DFT results

Compound  System  Method  Result
monoclinic (P21/c) Hf0.5Zr0.5O2 with Mg on 3.12% of the cation sites and compensating vacancies on 1.56% of the O sites  clamped to the polar phase's (001) plane at +1% biaxial strain, in its own lowest orientation, one quasi-random Zr16Hf15MgO63 cell  r2SCAN+rVV10  mean Born charge of magnesium 2.26 e; mean Born charge of hafnium 5.14 e; mean Born charge of zirconium 5.22 e; mean Born charge of oxygen -2.58 e
polar orthorhombic (Pca21) HfO2 with Mg on 3.12% of the cation sites and compensating vacancies on 1.56% of the O sites  (111) film at +1% biaxial strain, one quasi-random Hf31MgO63 cell  r2SCAN+rVV10  mean Born charge of magnesium 2.26 e; mean Born charge of hafnium 5.16 e; mean Born charge of oxygen -2.58 e
tetragonal (P42/nmc) ZrO₂:Mg with Mg at a cation-site fraction of 6.25% and compensating V_O at an O-site fraction of 3.12%  clamped to the polar phase's (001) plane at -2% biaxial strain, in its own lowest orientation, one quasi-random Zr30Mg2O62 cell  r2SCAN+rVV10  mean Born charge of magnesium 2.27 e; mean Born charge of zirconium 5.36 e; mean Born charge of oxygen -2.67 e